PBE+D3(BJ) predicts that rhombohedral ordered Bi₂S₁.₅Te₁.₅ in #160 ((0001) in-plane biaxial strain of -0.5%) has a CBM effective mass of 0.22 m₀.
PBE+D3(BJ) gives tetragonal RbMg₂AsSe in #119 ((001) in-plane biaxial strain of -1.5%) a lowest ω_opt(Γ) (< 0 if imaginary) of 27.90 cm⁻¹.
DFT-PBEsol predicts that cubic Li-Ga compound Li₃Ga in #225 (remark: doubtful) has a cell volume per atom of 16 Å³/atom.
DFT-PBEsol predicts that monoclinic Hf₃VAlSi₃ (hafnium vanadium aluminum silicide) in #6 has a mass density of 8.915 g/cm3, an average nearest-neighbor distance ⟨dNN⟩ of 2.534 Å, a lattice parameter a of 5.200 Å, a b-axis lattice constant of 3.720 Å, a cell length c of 6.721 Å and a conventional unit cell angle β of 91.47 degrees.
DFT-PBEsol predicts that trigonal Mn-Pd compound Mn₂Pd in #164 (remark: doubtful) has a heat of formation of 0.1 eV atom⁻¹.
DFT-r2SCAN gives an atomically thin sheet of CoPd₅Br₂ (cobalt palladium bromide) an electronic density of states near the Fermi level (within about 0.2 eV) of 0.805 states/eV per atom, a spin polarization near EF of -43.53 % and a highest spin moment of any atom of 2.445 μ_B.
optB86b-vdW predicts that V3PdCd8 in P4/mmm (remark: not the ground state) has a magnetic moment of 0.7 Bohr magnetons per atom.
revPBE gives trigonal Ru-Co-Ni compound Ru₃Co₂Ni in #164 a magnetic moment of 0.5 Bohr magnetons per atom.
MACE-MPA-0 (machine-learned potential) predicts that trigonal Ga₂AlPAs₂ in #156 (remark: without LO-TO splitting) has an ω_max(Γ) of 404 cm⁻¹.
PBE0 gives rhombohedral GaAlNP in #160 a calculated band-gap energy of 0.9 eV.
PET-MAD-S 1.6+D3(BJ) (machine-learned potential) gives rhombohedral Hf₈O₁₃ (hafnium oxide) in #148 ((101̄0) in-plane biaxial strain of +0.8%) an elastic strain energy of 1.245 meV atom⁻¹ and an average in-plane stress (tensile positive) of 1.759 GPa.
DFT-PBEsol gives Ga3AlN4 in Pm a shortest Ga nearest-neighbour distance of 1.935 Å and a distance from Ga to its farthest first-shell neighbor of 1.961 Å.
optB88-vdW gives monoclinic Fe₃Ni₃Se₈ (iron nickel selenide) in #12 ((001) in-plane biaxial strain of -1.5%) an electronic density of states near the Fermi level (within about 0.4 eV) of 0.787 states/eV per atom, a spin polarization near EF of -17.48 % and a highest spin moment of any atom of 0.843 μ_B.
MACE-MPA-0 (machine-learned potential) predicts that BaCoPdAs2 in I-4m2 (remark: not the ground state) has a Voigt–Reuss–Hill shear modulus of 23.53 GPa, a VRH Young's modulus of 61.70 GPa, an elastic modulus C11 of 102.1 GPa, an elastic modulus C12 of 25.63 GPa, an elastic modulus C13 of 45.37 GPa and an elastic modulus C33 of 60.19 GPa.
PET-OMat-S (machine-learned potential) gives trigonal Hf₃W₃Al₂C₄ (hafnium tungsten aluminum carbide) in #164 a bulk elastic modulus of 197 GPa.
DFT-PBEsol gives rhombohedral SrAl₂ZrO₆ (strontium aluminum zirconium oxide) in #155 (pressurized to 8 GPa) a cell volume per atom of 10 Å³/atom.